Computed values

Q: What does PW6B95-D3(BJ)//ωB97X-D3(BJ) give for the product complex of the gas-phase reaction MoO2(acac)2 + SiH(NH2)3 → MoH(O)2(acac) + Si(NH2)3(OC(CH3)(CHC(O)(CH3))) (singlet; second reactant: a molecular model of a hydride on nitride; surface modeled: silicon nitride; acac: acetylacetonate) (remark: not checked against measurements)?
A: The ΔH_298 with respect to the isolated reactants is -39.4 kJ mol⁻¹.

Q: What does PW6B95-D3(BJ)//ωB97X-D3(BJ) give for the reactant complex of the gas-phase protolysis Rh(MeCp)(chd) + HCOOH → Rh(HCOO)(chd) + MeCpH (singlet; MeCpH: 1-methylcyclopentadiene, chd: 1,3-cyclohexadiene) (remark: not checked against measurements)?
A: The ΔH_298 with respect to the isolated reactants is -27.4 kJ mol⁻¹.

Q: What does ωB97M-V//ωB97X-D3(BJ) give for the reactant complex of the gas-phase abstraction Co(tmeda)Cl2 + Cl → Co(CH3N(CH3)CH2CHN(CH3)CH3)Cl2 + HCl (triplet; tmeda: tetramethylethylenediamine) (remark: not checked against measurements)?
A: The ΔH_298 with respect to the isolated reactants is -91.1 kJ mol⁻¹.